Computed values

| compound | space group | case | theory | remark | result |
|---|---|---|---|---|---|
| the product complex of the gas-phase protolysis RhF6 + N2H4 → Rh(NH2NH)F5 + HF | - | quartet | ωB97X-D3(BJ) | - | r(H–F) for the bond made in the reaction 0.96 Å; MBO(H–F) for the bond formed during the reaction 0.88 |
| boron nitride (BN) | No. 187 | - | RPBE//rev-vdW-DF2 | not checked against measurements | enthalpy of formation at 298 K from α-boron and N2 gas at 1 bar (harmonic approximation) -1.076 eV atom⁻¹ |
| InGaZnO4 (amorphous, quench rate = 270 K/ps) | - | Zn atom (with a share of the trapped electrons; neighbours O at 2.02, 2.05 and 2.08 Å; nearest metal Ga at 2.53 Å; 1.82 Å from the defect) at an O vacancy (charge 0; the missing O was bonded to 1 In, 1 Ga and 2 Zn; nearest metals Ga at 1.5 Å, Zn at 1.8 Å, In at 2.3 Å, Zn at 2.6 Å and Ga at 3.4 Å) | HSE06 ΔSCF on r2SCAN geometries | not checked against measurements; a learned potential made the glass; the structure isn't a minimum in HSE06; includes a lasting rearrangement of the glass | Zn 2p core-level binding energy shift relative to the Zn average in the defect-free film -0.32 eV |
| gaseous Sb(OMe)3 | - | name: trimethoxoantimony | ωB97X-D3(BJ) | - | stockholder (Hirshfeld) charge on Sb 0.61 e; min. Hirshfeld charge, single OCH3 ligand -0.21 e; maximum Hirshfeld charge among the OMe ligands -0.20 e |
| amorphous Ta2O5 at 4.7 OH per nm² with surface O-MoF5* formed via O-H* + MoF6 → O-MoF5* + HF | - | reaction MoF5* + H2 → MoHF4* + HF, A = 1.27 nm², P = 10 Pa | transition-state theory on HSE06-D3(BJ)//r2SCAN+rVV10 | not checked against measurements; a lower path may exist; one patch of a glass that a learned potential made; the precursor's own reaction is doubtful; the slab has a lower form | activation energy for reaction out of the adsorbed state from the Arrhenius equation at 250 °C 1.44 eV; log10 of the forward rate constant from the adsorbed state (s⁻¹) at 250 °C -4.0; log10(k_rev/s⁻¹) at 250 °C 8.4; log10 of the reaction probability per impingement at T = 250 °C -16.7 |
| F_O defect in a-In-Ga-Zn-O with a cation ratio of In:Ga:Zn = 1:1:4 | - | on a fourfold-coordinated O site with Zn (1.87, 1.92, 1.93 Å) and In (2.24 Å) neighbors in the pristine host | hybrid DFT (HSE06) | a learned potential made the glass; not checked against measurements; one site in one model | reaction energy for filling the oxygen vacancy with ½F2 (charge state 0 → +1, Fermi level at the CBM, negative if favorable) -3.66 eV; reaction energy for filling the oxygen vacancy with ½F2 (charge state +2 → +1, Fermi level at the CBM, negative if favorable) -4.63 eV |
| amorphous SiO2 with 4.1 OH per nm² | - | tricarbonyl(1,3-cyclohexadiene)ruthenium adsorbed on a full inhibitor layer of butylphosphonic acid (bound by BuPO3H2 + OH* → PC4H10O3* + H2O; 3.4 per nm²), less one molecule per cell,, 1.45 nm² cell, gas at 10 Pa | transition-state theory on ωB97M-V//r2SCAN+rVV10 | not checked against measurements; one patch of a glass that a learned potential made; the slab has a lower form; with estimated vibrations | log10 θeq of the intact molecule at 250 °C, neglecting reactions -5.9 |
| 3R-molybdenum disulphide | No. 160 | titanium interstitial defect (Ti_i) | DD-RSH-CAM | a lower state may be missing; this method missed its lab check | highest stable charge q 2 e; lower end of the stable charge-state range 0.00 e |
| free-standing (-101) slab of monoclinic (P21/c) ZrO2 with 8 cation layers | - | both surfaces substituted, each with 1 × (3 O → 2 N) per 35 Å² | one-shot HSE06 on r2SCAN+rVV10 orbitals and geometries | not checked against measurements; the k-mesh can miss a band edge | bulk-referenced electron affinity (average of the two surfaces) 2.33 eV |
| O vacancy in the vicinity of the a-Al2O3/a-HfO2 interface | - | 3.1 Å from interface 2 in a-Al2O3, coordinated by 3 Al, EF at the a-HfO2 VBM, chemical potential referenced to O2 molecules | DFT (r2SCAN) | one site in one model; not checked against measurements | E_form(q = +1) 3.58 eV; E_form(q = 0) 6.48 eV |
| H-terminated Si(111) (one H per surface Si atom) | - | etch step (*Si)SiHCl2 → *SiH + SiCl2(g) (SiCl2 leaving), 1.15 nm² slab model | rev-vdW-DF2//r2SCAN+rVV10 | r2SCAN+rVV10 missed its lab check on barriers | activation energy 1.83 eV; reverse barrier from the adsorbed products 0.43 eV; overall activation energy (maximum energy rise from any state to any later state, desorption included) 1.83 eV |
| the aqueous cleavage of the Si-N bond of Si(NHSiH3)(OSiH3)(OH)-NHSiH3 (a cluster model of silicon oxynitride) by HF with H3O⁺ | - | 3 further explicit waters, etchant at 1 mol/L, its parts already together, associative path | LC-ωPBE-D3(BJ)/SMD//B3LYP-D4 | this method missed its lab check; no saddle was found, so a constrained structure stands in for it | ΔG‡ for Si-N bond cleavage via TS3 measured from the separated reactants at 25 °C -1.4 kJ/mol |